First-principles data

Within DFT (r2SCAN), MnRuSi2 in No. 4 is found to have a mean distance from the Ru site to its 13 nearest neighbours of 2.683 Å.

Ru4Co4Si3Ge in Pm was studied in DFT (r2SCAN), where its mean distance from the Ru site to its 13 nearest neighbours equals 2.656 Å.